[PBEsol (partly with r2SCAN force constants) + T-matrix] cubic AsB, Ni(B) center, q = -1, spin state 2S = 2 (remark: not checked against measurements; leaves out scattering by the defect's spin or reorientation; from a small supercell, whose images affect the defect strongly; sensitive to a small gap between the defect's levels): lowest resonance frequency of phonon scattering from scattering phase shifts, sharp and broad resonances alike = 1.9 THz
[r2SCAN + T-matrix] wurtzite BeO in No. 186, Zn(Be) center, charge state -2 (remark: not checked against measurements; the defect's scattering is probably a little low; a charged defect's resonance can depend on the cell's size): lowest resonance frequency of phonon scattering from scattering phase shifts, sharp and broad resonances alike = 4.1 THz
[PBEsol (partly with r2SCAN force constants) + T-matrix] 3C-SiC in F-43m, Nb on Si's site, charge +1 (remark: not checked against measurements; the defect's scattering is probably a little low; a charged defect's resonance can depend on the cell's size; from a small supercell, whose images affect the defect strongly): lowest resonance frequency of phonon scattering from scattering phase shifts, sharp and broad resonances alike = 5.0 THz
[PBEsol (partly with r2SCAN force constants) + T-matrix] rock-salt MgO, B(Mg) center, q = 0, 1 unpaired e⁻, off-site B (remark: not checked against measurements; leaves out scattering by the defect's spin or reorientation): lowest resonance frequency of phonon scattering from scattering phase shifts, sharp and broad resonances alike = 6.4 THz
[PBEsol (partly with r2SCAN force constants) + T-matrix] monoclinic HfO2, Li(i) center, charge state +1 (remark: not checked against measurements; the defect's scattering is probably a little low; a charged defect's resonance can depend on the cell's size; the host's anharmonic force constants fit less well than usual): lowest resonance frequency of phonon scattering from scattering phase shifts, sharp and broad resonances alike = 5.6 THz
[PBEsol (partly with r2SCAN force constants) + T-matrix] cubic AsGa, F(i) center, charge state -1 (remark: not checked against measurements; the defect's scattering is probably a little low; a charged defect's resonance can depend on the cell's size): lowest resonance frequency of phonon scattering from scattering phase shifts, sharp and broad resonances alike = 1.2 THz
[HSE06 (partly with r2SCAN force constants) + T-matrix] cubic diamond (C), Ca(C) center, q = +2, spin state 2S = 2 (remark: not checked against measurements; leaves out scattering by the defect's spin or reorientation; rough, as its spin state depends on the k-points): lowest resonance frequency of phonon scattering from scattering phase shifts, sharp and broad resonances alike = 4.4 THz
[HSE06 (partly with r2SCAN force constants) + T-matrix] beta-Ga2O3 in C2/m, Hf on Ga's site, octahedral Ga site, charge +1 (remark: not checked against measurements; the defect's scattering is probably a little low; a charged defect's resonance can depend on the cell's size): lowest resonance frequency of phonon scattering from scattering phase shifts, sharp and broad resonances alike = 2.5 THz
[HSE06 (partly with r2SCAN force constants) + T-matrix] alpha-Al2O3 in No. 167, P(i) center, charge state -1 (remark: not checked against measurements; the defect's scattering is probably a little low; a charged defect's resonance can depend on the cell's size): lowest resonance frequency of phonon scattering from scattering phase shifts, sharp and broad resonances alike = 4.0 THz
[r2SCAN + T-matrix] α-GaN, P(N) center, charge-neutral (remark: not checked against measurements): lowest resonance frequency of phonon scattering from scattering phase shifts, sharp and broad resonances alike = 4.2 THz
[PBEsol (partly with r2SCAN force constants) + T-matrix] c-BN, Zn(i) center, charge state +2 (remark: not checked against measurements; the defect's scattering is probably a little low; a charged defect's resonance can depend on the cell's size; from a small supercell, whose images affect the defect strongly): lowest resonance frequency of phonon scattering from scattering phase shifts, sharp and broad resonances alike = 4.8 THz
[HSE06 (partly with r2SCAN force constants) + T-matrix] wurtzite AlN, vanadium replacing Al, uncharged, 2 unpaired e⁻ (remark: not checked against measurements; leaves out scattering by the defect's spin or reorientation): lowest resonance frequency of phonon scattering from scattering phase shifts, sharp and broad resonances alike = 4.9 THz
[r2SCAN + T-matrix] zinc-blende InP in No. 216, Cr(In) center, uncharged, 3 unpaired e⁻ (remark: not checked against measurements; leaves out scattering by the defect's spin or reorientation; rough, as its electronic state depends on the k-points): lowest resonance frequency of phonon scattering from scattering phase shifts, sharp and broad resonances alike = 0.84 THz
[HSE06 (partly with r2SCAN force constants) + T-matrix] diamond-cubic Ge, Ta(Ge) center, charge state +1, Ta relaxed off-center, resembling an interstitial–vacancy pair (remark: not checked against measurements; from a small supercell, whose images affect the defect strongly): lowest resonance frequency of phonon scattering from scattering phase shifts, sharp and broad resonances alike = 1.8 THz
[HSE06 (partly with r2SCAN force constants) + T-matrix] beta-N4Si3 in No. 176, B(i) center, charge state +1 (remark: not checked against measurements; the defect's scattering is probably a little low; a charged defect's resonance can depend on the cell's size; this method makes the pure crystal's conductivity far too high): lowest resonance frequency of phonon scattering from scattering phase shifts, sharp and broad resonances alike = 5.2 THz
[HSE06 (partly with r2SCAN force constants) + T-matrix] zinc-blende GeSi in No. 216, Bi(Ge) center, ordered approximant, net defect charge +1 e (remark: not checked against measurements; the real, disordered material conducts heat much less well): lowest resonance frequency of phonon scattering from scattering phase shifts, sharp and broad resonances alike = 2.0 THz